Formula  Space group  System  Method  Result  measured
WMoN3F3  Cm  +2.4% biaxial strain in the (100) plane  PW91  near-Fermi-level density of states (DOS, window half-width ≈ 0.2 eV) 0.394 states/eV per atom  -
Heusler MnCo2Si  #225  at 5 GPa  WC  near-Fermi-level density of states (DOS, window half-width ≈ 0.2 eV) 0.298 states/eV per atom; mean magnitude of the group velocity on the Fermi surface 5.203 10⁵ m/s; spin polarisation near the Fermi level 97.03 %; maximum spin magnetic moment on a single atom 2.840 μ_B  MnCo2Si (Heusler, Fm-3m) at ambient pressure: ordered moment = 3.57 μB (for Mn)
δ′-niobium(III) nitride  #194  +1.6% uniaxial strain along [1-100], other dimensions held  PBEsol  near-Fermi-level density of states (DOS, window half-width ≈ 0.2 eV) 0.318 states/eV per atom; mean magnitude of the group velocity on the Fermi surface 4.089 10⁵ m/s; strain-induced change in total energy 3.699 meV/atom; σ (uniaxial, tension positive) 7.439 GPa  -
HfSnP2Br2  #6  -  PBEsol  near-Fermi-level density of states (DOS, window half-width ≈ 0.2 eV) 0.314 states/eV per atom  -